Computed values

lanthanum scandium aluminum oxide (La2ScAlO6) in I4/m by DFT (PBE) (remark: doubtful: it includes the strain energy of another functional's geometry) → heat of formation -3.46 eV atom⁻¹
sodium silver arsenide (NaAgAs) in P63/mmc by DFT (PBE) → heat of formation -0.15 eV atom⁻¹